Computed values

crystal  functional  remark  E_seg relative to the same defect in bulk WSi2 (negative = bound) [eV]
diffusion of the W vacancy along the (211) twin boundary in C11b WSi2  RPBE  not checked against measurements; may depend on the cell's width  -0.42